First-principles data

Task: estimate the DD-RSH-CAM result for interstitial W (W(i)) in zinc-blende AlP (F-43m) (remark: a lower state may be missing; spin-orbit coupling matters here, and is left out; less sure for a partly filled d or f shell; this method missed its lab check).
Answer: (2+/1+) thermodynamic transition level above the valence band edge 0.85 eV, (2+/1+) thermodynamic transition level below the conduction band edge 1.64 eV, (1+/0) thermodynamic transition level above the valence band edge 1.46 eV and (1+/0) thermodynamic transition level below the conduction band edge 1.03 eV

Q: What does r2SCAN meta-GGA give for an O atom (bonded to 2 In, 1 Ga and 1 Zn; 2.50 Å from the defect) at an O vacancy holding two H (charge 0; as two H on metals; the missing O was bonded to 2 In, 1 Ga and 1 Zn; nearest metals Ga at 2.1 Å, In at 2.2 Å, Zn at 2.3 Å, In at 2.5 Å and Zn at 3.2 Å) in InGaZnO4 (amorphous) (remark: not checked against measurements; a learned potential made the glass; with the core hole its sign may differ)?
A: The initial-state contribution to the O 1s binding energy shift from the average over O atoms in the defect-free film is 0.24 eV and the initial-state contribution to the O 1s binding energy shift, referenced to the same atom with no defect present is 0.03 eV.

Q: What does PBEsol ΔSCF on r²SCAN+rVV10 geometries give for a Cl atom (in Cl3Hf; bonded to Hf, and to Co of the surface) of the adsorbed product of the step HfCl4 → HfCl3* + Cl* on adsorbate-free Co (0001) facet (surface coverage 1.19 nm⁻²) (remark: its lab check passed, but had no case like this; the product may have lower forms)?
A: The binding energy of the Cl 2p3/2 photoemission line (zero at the Fermi level, calibrated using one measured line) is 198.87 eV.

Q: What does rev-vdW-DF2//r²SCAN+rVV10 give for an inhibitor layer of trimethoxy(propyl)silane (bound by Si(nPr)(OMe)3 + H* → SiC5H13O2* + CH4O) on amorphous Ta2O5 with 4.7 OH/nm² (in-plane cell area 1.27 nm²) (remark: r2SCAN+rVV10 missed its lab check on layers' densities and losses; one patch of a glass that a learned potential made; the slab has a lower form)?
A: The number of molecules per unit area at saturation (until sites run out or further molecules gain over 0.5 eV less than the first) is 1.6 molecules per nm².

Task: estimate the HSE06-D3//r²SCAN+rVV10 result for N2 adsorbed on bare Si0.5Ge0.5(100), with buckled dimers (p(2×2)) (coverage 0.82 per nm², intact) (remark: the same calculation in r2SCAN+rVV10 missed its lab check; one random arrangement of the alloy).
Answer: E_slab+ads − E_slab − E_ads,free -0.12 eV

Task: estimate the DFT (PBEsol) result for GaN (wurtzite), Sc content 8.33% of cation sites ((0001) epitaxial film, +1% biaxial strain, alloy modeled by one Ga44Sc4N48 SQS, polarization reversal of 48 formula units along the lowest path found without constraints) (remark: not checked against measurements).
Answer: polarization reversal barrier 100.6 meV per formula unit

Task: estimate the r²SCAN+rVV10 result for a free-standing (01-12) film of 5 cation layers cut from α (corundum, R-3c) Al2O3 (indexed on a 4.8 × 4.8 × 13.0 Å cell, bare) (remark: not checked against measurements).
Answer: cation Bader charge averaged over cation layer 1 (layer 1 at the face with the higher vacuum level) 2.48 e, cation Bader charge averaged over cation layer 2 (layer 1 at the face with the higher vacuum level) 2.52 e, cation Bader charge averaged over cation layer 3 (layer 1 at the face with the higher vacuum level) 2.52 e, cation Bader charge averaged over cation layer 4 (layer 1 at the face with the higher vacuum level) 2.51 e and cation Bader charge averaged over cation layer 5 (layer 1 at the face with the higher vacuum level) 2.50 e

Task: estimate the BEEF-vdW on rev-vdW-DF2 geometries result for an ordered monolayer of the phosphonic acid C2H7O3P (R-PO(OH)2 → RPO3H* + ½ H2, R = ethyl) on Mo(110) (clean surface) (remark: not checked against measurements; a small difference, which magnifies errors).
Answer: reaction energy ΔEr per molecule inserted into the monolayer (from 3.58 to 4.09 molecules/nm², negative if downhill) -2.3 eV and reaction energy ΔEr per molecule inserted into the monolayer (from 4.09 to 4.77 molecules/nm², negative if downhill) -2.8 eV

Task: estimate the PBE0-D3(BJ)//ωB97X-D3(BJ) result for the gas-phase dissociative ionization e⁻ + SnMe3Et → SnMe3 + C2H5⁺ + 2 e⁻ (remark: not checked against measurements).
Answer: minimum energy thermochemically required for the reaction at 0 K 10.84 eV

Task: estimate the r²SCAN on r²SCAN+rVV10 geometries result for a C atom (bonded to 3 H and In; one of 3 alike) of intact adsorbed InMe3 on Si(100)-(2×1), with one OH and one H on each dimer, and every OH on the same side of the row (coverage 0.85 per nm²).
Answer: Bader effective charge of carbon in the ground state -0.38 e, q_Bader(C) with the core hole (hole charge included) -1.20 e, Bader electrons gained by the adsorbate upon core-hole creation (overestimates the charge transfer) 0.08 and initial-state C 1s CLS range over like atoms (max − min) 0.19 eV

Task: estimate the r²SCAN on r²SCAN+rVV10 geometries result for a Si atom (bonded to 2 H and 2 I) of intact adsorbed SiH2I2 on clean C54-TiSi2(001) slab (surface coverage 0.64 nm⁻²) (remark: the thin slab distorts; the surface is metastable, as it has a lower form; at best metastable, as a reacted form is lower).
Answer: Bader effective charge of silicon in the ground state 2.13 e, q_Bader(Si) with the core hole (hole charge included) 0.82 e and Bader electrons gained by the adsorbate upon core-hole creation (overestimates the charge transfer) 1.14

Task: estimate the r²SCAN+rVV10//rev-vdW-DF2 result for the reaction Co(EtCp)2* → Co(cyclo[C(CHCH3)CHCHCHCH])(EtCp)* + H* on Si-terminated CoSi2(111) (remark: the same calculation in rev-vdW-DF2 missed its lab check; the barrier may be too low, as DFT didn't follow the whole path).
Answer: forward activation barrier from the adsorbed reactant 1.34 eV and saddle-point energy with respect to the gaseous reactant -0.62 eV